Simulation summary

Compound & Symmetry & Method & Remark & K/μ & Longitudinal sound velocity [km/s] & vt [km/s] & Average acoustic velocity [km/s] & Debye temperature (ΘD) [K] & Minimum phonon thermal conductivity [W m⁻¹ K⁻¹] \\
\hline
SrSc(PO4)2 & C2/m & DFT-r2SCAN & - & 2.34 & 5.49 & 2.86 & 3.20 & 397 & 1.1 \\
hexagonal Mg₂PtAl & #194 & DFT-r2SCAN & metallic, and in good metals electrons carry most of the heat & 1.72 & 5.21 & 2.98 & 3.31 & 378 & 0.91 \\
monoclinic Sr₂Ti₆O₁₁N₂ & #8 & DFT-r2SCAN & - & 2.27 & 7.37 & 3.89 & 4.34 & 557 & 1.6 \\
rhombohedral AgIn₄SbSe₈ & #160 & r2SCAN+rVV10 & metallic, and in good metals electrons carry most of the heat & 4.52 & 3.63 & 1.50 & 1.70 & 169 & 0.41 \\
tetragonal Ta₂MoO₆ & #136 & r2SCAN+U & - & 2.43 & 6.39 & 3.29 & 3.69 & 480 & 1.4 \\
orthorhombic MnIn₂O₅ & #62 & r2SCAN+U & - & 2.16 & 6.85 & 3.66 & 4.09 & 542 & 1.6 \\
orthorhombic CuZrTiSe₄ & #74 & DFT-r2SCAN & - & 2.50 & 4.53 & 2.31 & 2.59 & 275 & 0.65 \\
monoclinic PdIrO₄ & #10 & DFT-r2SCAN & metallic, and in good metals electrons carry most of the heat & 2.13 & 5.88 & 3.16 & 3.53 & 477 & 1.4 \\